| Crystal | System | Theory | Remark | Result |
|---|---|---|---|---|
| Si(001)-(2×1)-H surface with SB steps (rebonded) | reaction SnH4(g) + H* → SnH3* + H2(g) (exchange with a surface group; the two bonds swap partners) at a surface Si atom that is rebonded to a step, surface supercell of 4.73 nm² | transition-state theory on HSE06-D3(BJ)//r2SCAN+rVV10 | not checked against measurements; a lower path may exist | log10 of the reaction rate per free site in s⁻¹ from the gas at 1 Torr and 400 °C -11.1; log10 of the reaction rate per free site in s⁻¹ from the gas at 1 Torr and 600 °C -7.7; log10 of the reaction rate per free site in s⁻¹ from the gas at 1 Torr and 800 °C -5.5; log10 of the reaction rate per free site in s⁻¹ from the gas at 1 Torr and 1000 °C -3.9; log10(k/s⁻¹) from the adsorbed state at 400 °C -4.1; log10(k/s⁻¹) from the adsorbed state at 600 °C -0.3 |
| (101)-oriented α-cristobalite SiO2 with 4.9 single surface silanol groups per square nanometer | etch step (*O)2GeF2 + HF(g) → (*O)GeF3 + *OH (HF breaking the Ge-O back bond; once the site has reacted with 1 HF; Ge in place of the reacting Si atom), in-plane cell area of 1.63 nm² | transition-state theory on HSE06-D3(BJ)//r2SCAN+rVV10 with a ωB97M-V cluster correction | r2SCAN+rVV10 missed its lab check on barriers | log10 of the reaction rate per free site in s⁻¹ from the gas phase at 1 Torr and 25 °C -3.6; log10 of the reaction rate per free site in s⁻¹ from the gas phase at 1 Torr and 250 °C -1.2; log10 of the reaction rate per free site in s⁻¹ from the gas phase at 1 Torr and 600 °C 0.1; log10(k/s⁻¹) for barrier crossing from the adsorbed state at 25 °C -2.6; log10(k/s⁻¹) for barrier crossing from the adsorbed state at 250 °C 3.8; log10(k/s⁻¹) for barrier crossing from the adsorbed state at 600 °C 7.1 |
| H-covered Si(001)-2×1, with one Ge atom just under the site | reaction GeH4(g) + H* → GeH3* + H2(g) (exchange with a surface group; the molecule's Ge atom gives one of its own H atoms to the leaving group, and takes the surface's) at a surface Si atom, 2.36 nm² cell | transition-state theory on ωB97M-V//r2SCAN+rVV10 with a CCSD(T) cluster correction | not checked against measurements; a lower path may exist | log10 of the reaction rate per free site in s⁻¹ from the gas at 1 Torr and 400 °C -10.0; log10 of the reaction rate per free site in s⁻¹ from the gas at 1 Torr and 600 °C -6.5; log10 of the reaction rate per free site in s⁻¹ from the gas at 1 Torr and 800 °C -4.3; log10 of the reaction rate per free site in s⁻¹ from the gas at 1 Torr and 1000 °C -2.7; log10(k/s⁻¹) from the adsorbed state at 400 °C -2.6; log10(k/s⁻¹) from the adsorbed state at 600 °C 1.1 |